Calculated properties

* Y3Ru2Ni (space group P4/mmm), +2% biaxial strain in the (110) plane, other dimensions held: SevenNet-0 (machine-learned potential) energy relative to the unstrained structure 10.42 meV/atom, direction-averaged in-plane stress σ_ip (positive for tension) 4.049 GPa